short-circuited CoSi₂(001)/wz-AlN(0001)/CoSi₂(001) heterostructure with each electrode terminated by its Si plane, 8 cation planes thick, fluorite-type CoSi2 strained to fit the film, abrupt single-domain model, planes counted from the interface that the polarization points away from by r2SCAN+rVV10 (remark: not checked against measurements; an electrode reconstructed) => local density of states at the Fermi energy in cation plane 7 0.0032 per eV per cation, local density of states at the Fermi energy in cation plane 8 0.014 per eV per cation
shorted BaTiO₃-based FeCAP (P4mm phase, (001) orientation) with Cr(001) electrodes, 16 cation planes thick, ending in TiO2 below and BaO above, bcc Cr strained to fit the film, single domain, polarized away from the top interface, planes counted from the interface that the polarization points away from by r2SCAN+rVV10 (remark: not checked against measurements; an interface reacted) => local density of states at the Fermi energy in cation plane 7 0.0032 per eV per cation, local density of states at the Fermi energy in cation plane 8 0.19 per eV per cation, local density of states at the Fermi energy in cation plane 9 0.0023 per eV per cation, local density of states at the Fermi energy in cation plane 10 0.17 per eV per cation, local density of states at the Fermi energy in cation plane 11 0.0022 per eV per cation, local density of states at the Fermi energy in cation plane 12 0.19 per eV per cation
short-circuited CoSi₂(111)/wz-Al₀.₆₇Sc₀.₃₃N(0001)/CoSi₂(111) heterostructure with each electrode terminated by its Si plane, 8 cation planes thick, ordered alloy with zigzag chains of the rarer cation, fluorite-type CoSi2 strained to fit the film, abrupt single-domain model, planes counted from the interface that the polarization points away from by r2SCAN+rVV10 (remark: not checked against measurements; an electrode reconstructed) => local density of states at the Fermi energy in cation plane 7 0.0041 per eV per cation, local density of states at the Fermi energy in cation plane 8 0.038 per eV per cation
short-circuited TiN(111)/wz-Al₀.₆₇Sc₀.₃₃N(0001)/TiN(111) heterostructure with each electrode terminated by its Ti plane, 8 cation planes thick, ordered alloy with zigzag chains of the rarer cation, rock-salt TiN strained to fit the film, abrupt single-domain model, with 1/3 N removed for each outermost cation at its top interface, polarized toward the top interface, planes counted from the interface that the polarization points away from by r2SCAN+rVV10 (remark: not checked against measurements; the electrode is strained by up to 5.6%) => local density of states at the Fermi energy in cation plane 7 0.016 per eV per cation, local density of states at the Fermi energy in cation plane 8 0.037 per eV per cation